DFT results

[r2SCAN+rVV10] a free-standing (-111) film of 6 cation layers cut from monoclinic (P21/c) ZrO2, with 2 H2O taken up on each face, doped with 2 Gd for Zr and 1 O vacancy per 44 Å² cell, dopants in the outermost cation layer (remark: not checked against measurements): doping reaction energy (reactant: bixbyite Gd2O3, by-product: monoclinic ZrO2) = -0.236 eV per Gd
[DFT (r2SCAN)] interstitial O near the interface of amorphous ZrO2 on amorphous Al2O3, 0.9 Å into the amorphous Al2O3 from interface 1, bonded to 2 Al + 1 Zr at charge +2, bonded to 3 Al at charge -2, Fermi level at the VBM of amorphous ZrO2, against O2 molecules (remark: one site in one model; the defect moves or rebonds away from this site; not checked against measurements): ΔEf, charge state +2 = -0.70 eV, ΔEf, charge state 0 = 0.22 eV
[DFT (PBEsol)] wz-AlN:Zn,Ti with 8.33% Zn and 8.33% Ti as percentages of all cation sites, (0001) film at -1% biaxial strain, one quasi-random Al40Zn4Ti4N48 cell, uniform polarization reversal through the layered hexagonal structure (remark: the same calculation in r2SCAN+rVV10 missed its lab check; real films switch at far lower fields): forward intrinsic coercive field (maximum-slope estimate from the switching path) = 32.8 MV/cm, backward intrinsic coercive field (maximum-slope estimate from the switching path) = 32.1 MV/cm
[r2SCAN+rVV10] unpassivated, adsorbate-free Si(001) surface, 2×1, reaction GeH3CH3(g) → GeH2CH3* + H* (dissociative adsorption) at facing atoms of two dimer rows (bare Si and bare Si), 2.36 nm² cell: change in the pre-reaction adsorption energy on including ZPE = 0.02 eV